Calculated properties

InAl4As4Sb in I-4m2, no. 119, keeping the GaAl4As4Sb lattice | PET-OMat-S (machine-learned potential) | Voigt–Reuss–Hill shear modulus 32.33 GPa | Young's modulus E in the Hill approximation 84.29 GPa | elastic constant C11 122.4 GPa | elastic constant C12 35.36 GPa | elastic constant C13 57.63 GPa | elastic constant C33 97.63 GPa
HgZnTe2 in P6_3mc, no. 186 | DFT-LDA | Voigt–Reuss–Hill shear modulus 18.71 GPa | Young's modulus E in the Hill approximation 49.85 GPa | elastic constant C11 74.25 GPa | elastic constant C12 38.88 GPa | elastic constant C13 32.57 GPa | elastic constant C33 89.68 GPa
PbZrSn2O7 in P2_1/m, no. 11 | MACE-MPA-0 (machine-learned potential) | Voigt–Reuss–Hill shear modulus 45.51 GPa | Young's modulus E in the Hill approximation 119.7 GPa | VRH Poisson's ratio 0.315 | polycrystalline longitudinal sound velocity 5.062 km/s | transverse acoustic velocity vT in polycrystalline form 2.633 km/s | elastic-constant Debye temperature TD 356.5 K
K2N2F in C2/m, no. 12 | PET-MAD-S 1.6 (machine-learned potential) | Voigt–Reuss–Hill shear modulus 13.90 GPa | Young's modulus E in the Hill approximation 35.40 GPa | VRH Poisson's ratio 0.274 | polycrystalline longitudinal sound velocity 4.423 km/s | transverse acoustic velocity vT in polycrystalline form 2.469 km/s | elastic-constant Debye temperature TD 310.9 K
LiAlS2 in I-42d | DFT-LDA | Voigt–Reuss–Hill shear modulus 23.02 GPa | Young's modulus E in the Hill approximation 60.27 GPa | elastic constant C11 73.13 GPa | elastic constant C12 35.88 GPa | elastic constant C13 46.60 GPa
FeAu5Ag2 in I4/mmm, no. 139 | GGA-PBEsol | Voigt–Reuss–Hill shear modulus 32.82 GPa | Young's modulus E in the Hill approximation 92.07 GPa | elastic constant C11 182.2 GPa | elastic constant C12 144.3 GPa | elastic constant C13 143.9 GPa | elastic constant C33 187.4 GPa
NiCu3Al3 in R3m, no. 160 | EAM (force field) (remark: doubtful: it relaxed to a cell whose proportions differ from the given one's by over 8%) | Voigt–Reuss–Hill shear modulus 24.82 GPa | Young's modulus E in the Hill approximation 67.77 GPa | elastic constant C11 124.4 GPa | elastic constant C12 64.12 GPa | elastic constant C13 58.00 GPa | elastic constant C33 147.4 GPa
TaV2C2 in Immm, no. 71 | PET-MAD-S 1.6 (machine-learned potential) | Voigt–Reuss–Hill shear modulus 108.0 GPa | Young's modulus E in the Hill approximation 278.8 GPa | VRH Poisson's ratio 0.291 | polycrystalline longitudinal sound velocity 6.385 km/s | transverse acoustic velocity vT in polycrystalline form 3.467 km/s | elastic-constant Debye temperature TD 512.5 K
YTi3N4 in P63/mmc | MACE-MPA-0 (machine-learned potential) | Voigt–Reuss–Hill shear modulus 151.3 GPa | Young's modulus E in the Hill approximation 374.1 GPa | elastic constant C11 424.4 GPa | elastic constant C12 132.4 GPa | elastic constant C13 140.3 GPa | elastic constant C33 451.8 GPa
RbBe4As3 in P4/mmm, no. 123, keeping the CsBe4As3 lattice | GGA-PBEsol | Voigt–Reuss–Hill shear modulus 28.55 GPa | Young's modulus E in the Hill approximation 69.25 GPa | elastic constant C11 127.0 GPa | elastic constant C12 2.14 GPa | elastic constant C13 13.97 GPa
W2TiTa2C5 in R3m | SevenNet-l3i5 (machine-learned potential) | Voigt–Reuss–Hill shear modulus 114.8 GPa | Young's modulus E in the Hill approximation 305.3 GPa | elastic constant C11 458.7 GPa | elastic constant C12 214.3 GPa | elastic constant C13 241.2 GPa | elastic constant C33 392.7 GPa
SrPdPO6 in P312, no. 149 | SevenNet-0 (machine-learned potential) | Voigt–Reuss–Hill shear modulus 37.48 GPa | Young's modulus E in the Hill approximation 99.94 GPa | elastic constant C11 205.4 GPa | elastic constant C12 127.0 GPa | elastic constant C13 53.23 GPa | elastic constant C33 108.3 GPa
Co8Pt3 in C2/m | SevenNet-0 (machine-learned potential) | Voigt–Reuss–Hill shear modulus 46.98 GPa | Young's modulus E in the Hill approximation 129.7 GPa | VRH Poisson's ratio 0.381 | polycrystalline longitudinal sound velocity 4.349 km/s | transverse acoustic velocity vT in polycrystalline form 1.908 km/s | elastic-constant Debye temperature TD 277.4 K
Cd4Hg4Se7Te in Pmm2 | Stillinger-Weber (force field) | Voigt–Reuss–Hill shear modulus 23.14 GPa | Young's modulus E in the Hill approximation 60.28 GPa | VRH Poisson's ratio 0.302 | polycrystalline longitudinal sound velocity 3.414 km/s | transverse acoustic velocity vT in polycrystalline form 1.817 km/s | elastic-constant Debye temperature TD 197.6 K
MgHgZnS3 in P3m1 | PET-OMAD-S+D3(BJ) (machine-learned potential) | Voigt–Reuss–Hill shear modulus 19.13 GPa | Young's modulus E in the Hill approximation 52.37 GPa | elastic constant C11 96.08 GPa | elastic constant C12 53.19 GPa | elastic constant C13 47.88 GPa | elastic constant C33 110.3 GPa
Ta2Pd2AlIn in P-4m2, no. 115 | SevenNet-l3i5 (machine-learned potential) | Voigt–Reuss–Hill shear modulus 30.48 GPa | Young's modulus E in the Hill approximation 85.49 GPa | elastic constant C11 189.0 GPa | elastic constant C12 131.2 GPa | elastic constant C13 118.2 GPa | elastic constant C33 198.8 GPa
LiBa4Ta3O12 in Im-3m, no. 229 | SevenNet-0 (machine-learned potential) | Voigt–Reuss–Hill shear modulus 78.22 GPa | Young's modulus E in the Hill approximation 194.9 GPa | elastic constant C11 225.4 GPa | elastic constant C12 78.82 GPa | elastic constant C44 81.68 GPa | VRH Poisson's ratio 0.246
NaTlHg2Sb2 in P-3m1, no. 164 | MACE-MPA-0+D3(BJ) (machine-learned potential) | Voigt–Reuss–Hill shear modulus 13.44 GPa | Young's modulus E in the Hill approximation 34.98 GPa | elastic constant C11 68.45 GPa | elastic constant C12 34.93 GPa | elastic constant C13 22.26 GPa | elastic constant C33 23.39 GPa
CO2 in P4_2/mnm, no. 136 | PBEsol+D3(BJ) | Voigt–Reuss–Hill shear modulus 3.28 GPa | Young's modulus E in the Hill approximation 8.25 GPa | elastic constant C11 7.00 GPa | elastic constant C12 4.08 GPa | elastic constant C13 5.34 GPa [experiment: CO2 (solid, Pa-3): Young's modulus 13.12 GPa (80 K)]
YZrN2 in P4/mmm, no. 123 | PET-OMat-S (machine-learned potential) | Voigt–Reuss–Hill shear modulus 138.3 GPa | Young's modulus E in the Hill approximation 334.2 GPa | elastic constant C11 360.4 GPa | elastic constant C12 122.2 GPa | elastic constant C13 85.74 GPa | elastic constant C33 410.6 GPa
SrCu2Ga2 in P4/nmm | MACE-MPA-0 (machine-learned potential) | Voigt–Reuss–Hill shear modulus 11.54 GPa | Young's modulus E in the Hill approximation 32.38 GPa | elastic constant C11 98.06 GPa | elastic constant C12 20.44 GPa | elastic constant C13 46.73 GPa | elastic constant C33 78.35 GPa
Ag2ZnSnS4 in P2, no. 3 | PET-OMat-S (machine-learned potential) | Voigt–Reuss–Hill shear modulus 12.95 GPa | Young's modulus E in the Hill approximation 35.78 GPa | frequency of the highest optical mode at Γ in the computed cell 320.0 cm-1 | relative energy vs. P-42c ordering 97.34 meV per atom | VRH Poisson's ratio 0.381 | polycrystalline longitudinal sound velocity 3.841 km/s
Sc3CdIr4Rh4Al4 in P-43m | SevenNet-0 (machine-learned potential) | Voigt–Reuss–Hill shear modulus 22.28 GPa | Young's modulus E in the Hill approximation 64.17 GPa | elastic constant C11 209.9 GPa | elastic constant C12 163.6 GPa | elastic constant C44 21.74 GPa | VRH Poisson's ratio 0.440
HfGeO4 in I4_1/amd, no. 141 | MACE-MPA-0 (machine-learned potential) | Voigt–Reuss–Hill shear modulus 76.84 GPa | Young's modulus E in the Hill approximation 204.2 GPa | elastic constant C11 337.7 GPa | elastic constant C12 81.29 GPa | elastic constant C13 137.8 GPa | elastic constant C33 429.8 GPa
La3Co2Zn2 in C2/m, no. 12 | PET-OMat-S (machine-learned potential) | Voigt–Reuss–Hill shear modulus 13.84 GPa | Young's modulus E in the Hill approximation 37.94 GPa | VRH Poisson's ratio 0.371 | polycrystalline longitudinal sound velocity 3.160 km/s | transverse acoustic velocity vT in polycrystalline form 1.433 km/s | elastic-constant Debye temperature TD 168.1 K
C6H6GaIO2 in P-1, no. 2 | rVV10 | Voigt–Reuss–Hill shear modulus 4.99 GPa | Young's modulus E in the Hill approximation 13.14 GPa | VRH Poisson's ratio 0.318
ZrOsCoGa in F-43m, no. 216, keeping the ZrFeCoGa lattice | PET-OMat-S (machine-learned potential) | Voigt–Reuss–Hill shear modulus 96.83 GPa | Young's modulus E in the Hill approximation 260.1 GPa | elastic constant C11 375.3 GPa | elastic constant C12 225.9 GPa | elastic constant C44 115.2 GPa | VRH Poisson's ratio 0.343
LiTiRhPb in F-43m, no. 216, keeping the LiZrRhPb lattice | r2SCAN meta-GGA | Voigt–Reuss–Hill shear modulus 30.62 GPa | Young's modulus E in the Hill approximation 82.10 GPa | elastic constant C11 117.3 GPa | elastic constant C12 70.03 GPa | elastic constant C44 36.40 GPa
TiPtS3Se in Pm, no. 6 | rev-vdW-DF2 | Voigt–Reuss–Hill shear modulus 25.83 GPa | Young's modulus E in the Hill approximation 64.17 GPa | VRH Poisson's ratio 0.242
CdHgSe2 in P-4m2, no. 115 | r2SCAN meta-GGA | Voigt–Reuss–Hill shear modulus 14.23 GPa | Young's modulus E in the Hill approximation 39.06 GPa | elastic constant C11 75.28 GPa | elastic constant C12 32.61 GPa | elastic constant C13 45.81 GPa | elastic constant C33 61.04 GPa
TiMoCN in R3m, no. 160 | PET-OMAD-S (machine-learned potential) | Voigt–Reuss–Hill shear modulus 161.5 GPa | Young's modulus E in the Hill approximation 407.7 GPa | elastic constant C11 481.7 GPa | elastic constant C12 171.4 GPa | elastic constant C13 197.4 GPa | elastic constant C33 474.3 GPa
MgMnRh2 in Fm-3m, no. 225, keeping the MgTaRh2 lattice | PET-OMat-S (machine-learned potential) | Voigt–Reuss–Hill shear modulus 41.65 GPa | Young's modulus E in the Hill approximation 107.1 GPa | elastic constant C11 115.4 GPa | elastic constant C12 67.51 GPa | elastic constant C44 60.37 GPa | VRH Poisson's ratio 0.286